When the etch step (*Si)Si(OH)3 + H2O(g) → *SiH + Si(OH)4(g) (H2O breaking the last Si-Si back bond; once the site has reacted with 2 H2O) on Si(100)-(2×1) slab fully H-capped at the dimers, one H per dimer atom (1.18 nm² cell) is calculated with ωB97M-V//r2SCAN+rVV10 (remark: not checked against measurements), the adsorption energy before reaction (negative if bound) is -0.43 eV, the reaction energy (from the separated reactants to the separated products) is -1.09 eV, the reaction energy (from the separated reactants to the adsorbed products, before desorption) is -1.51 eV and the desorption energy of the gaseous product is 0.41 eV.